[r²SCAN] BeHgGe2As4 (Aem2, No. 39): formation energy = -0.07 eV per atom
[r²SCAN+rVV10] ordered SnS1.5Te0.5 (P3m1, No. 156): formation energy = -0.40 eV per atom
[GGA-PBEsol] V5MnOs4 (P4/mmm, No. 123): formation energy = -0.25 eV per atom
[r²SCAN] BaPbTa2O6 (P4/mmm, No. 123): formation energy = -2.71 eV per atom
[GGA-PBEsol] Li2Pt2Ga (Immm, No. 71): formation energy = -0.55 eV per atom
[r²SCAN] SrCaCr2O8 (I-4m2, No. 119): formation energy = -2.53 eV per atom
[PET-OMAD-S (machine-learned potential)] Cu2GeS2Te (Imm2, No. 44): formation energy = -0.25 eV per atom
[PET-OMAD-S (machine-learned potential)] Ag2AuAl (P4/mmm, No. 123): formation energy = -0.08 eV per atom